Calculated properties

With rev-vdW-DF2, we obtain for the surface reaction RuH(PF2)(PF3)_ads → RuH(PF3)_ads + PF2_ads over Ru(0001) (remark: this method missed its lab check; the barrier may be too low, as DFT didn't follow the whole path; an earlier saddle may be higher) a forward barrier Ea,fwd, referenced to the adsorbed reactant of 0.71 eV.